Calculated properties

| crystal | symmetry | case | theory | DOS near E$_F$ (about ±0.2 eV) [states/eV per atom] |
|---|---|---|---|---|
| PaSb2 | P4/nmm | (100) surface, 4.3 Å film | r²SCAN | 1.000 |
| LiPdGa$_2$(110) surface | #225 | 6.6 Å film | PBE | 0.394 |